Calculated properties

At the DFT (r2SCAN) level, GaAlBi2 [P3m1] shows a mean density of states in a window of roughly ±0.2 eV centred on E$_{F}$ of 0.024 states/eV per atom.

At the LAK level, ZrTi3NbN5 [I4mm] (+2.4% biaxial strain in the (001) plane, other dimensions held) shows a mean density of states in a window of roughly ±0.2 eV centred on E$_{F}$ of 0.422 states/eV per atom.

At the rSCAN level, orthorhombic FeCo [No. 65] (+0.75% axial strain in the [001] direction) shows a mean density of states in a window of roughly ±0.2 eV centred on E$_{F}$ of 0.516 states/eV per atom, an average Fermi velocity of 5.545 10⁵ m/s, a spin polarization near E$_{F}$ of -48.57 % and a max. atomic spin moment m$_{s}$ of 2.778 Bohr magnetons. In experiments on unstrained FeCo (Pm-3m), the ordered moment is 2.8 μB (for Fe, ordered alloy, approximate, neutron diffraction and magnetization).

At the DFT (LDA) level, FeAu4 [R-3m] shows a mean density of states in a window of roughly ±0.2 eV centred on E$_{F}$ of 0.626 states/eV per atom, a spin polarization near E$_{F}$ of -51.94 % and a max. atomic spin moment m$_{s}$ of 2.877 Bohr magnetons.

At the DFT (PBEsol) level, Nb4SiCN2 [C2/m] (+4.5% biaxial strain in the (001) plane) shows a mean density of states in a window of roughly ±0.2 eV centred on E$_{F}$ of 0.465 states/eV per atom.

At the revTPSS level, rhombohedral InAg$_{4}$Mg$_{3}$ [No. 166] (under biaxial strain of +1% in the (0001) plane, other dimensions fixed) shows a mean density of states in a window of roughly ±0.2 eV centred on E$_{F}$ of 0.256 states/eV per atom.

According to r2SCAN+D3(BJ), trigonal Al$_{2}$B$_{2}$N$_{3}$P [No. 156] has a mean density of states in a window of roughly ±0.2 eV centred on E$_{F}$ of 0.053 states/eV per atom.

At the DFT (LDA) level, cubic SnAgNi$_{2}$ [No. 225] shows a mean density of states in a window of roughly ±0.2 eV centred on E$_{F}$ of 0.519 states/eV per atom, an average Fermi velocity of 6.628 10⁵ m/s, a Hill-averaged shear modulus G$_{H}$ of 36.99 GPa, a VRH Young's modulus of 103.7 GPa, an elastic stiffness c11 of 186.7 GPa and an elastic stiffness c12 of 169.5 GPa.